Computed values

We ran PBE+D3(BJ) on a nanosheet of ordered In0.5Ga0.5Te (remark: doubtful) and found that its electron affinity is 4.05 eV. We ran HSE06 on a nanosheet of tungsten(IV) sulfide (isotropic in-plane strain of +4.8%) and found that its electron affinity is 4.48 eV.